Simulation summary

Crystal	System	Functional	Remark	Core-level Cu 2p3/2 binding energy (from the Fermi level, calibrated to one measured line) [eV]	Core-level Cu 2p3/2 binding-energy shift (relative to the substrate's own line) [eV]
bare Cu(110) surface	surface Cu atom (bonded to 11 Cu, and to Mo of the adsorbate; 1.1 Å below the adsorbate-free surface's top heavy atom) beside the adsorbed product of the step MoO2Cl2 → MoO2Cl* + Cl*, adsorbed at an areal density of 0.93/nm²	PBEsol ΔSCF on r²SCAN+rVV10 geometries	its lab check passed, but had no case like this; not fully relaxed in its magnetic state; the product may have lower forms	932.77	-0.04